Calculated properties

With r²SCAN+SOC, we obtain for S substituting for P in W3P (No. 5) (1 in 8) (remark: doubtful: it includes the strain energy of another functional's geometry) a substitution energy E_sub of 1.58 eV.
Calculations on In substituting for Co in Mn2CoAl (No. 216) (1 in 8) with mBEEF (remark: doubtful: it includes the strain energy of another functional's geometry) yield a substitution energy E_sub of 1.32 eV.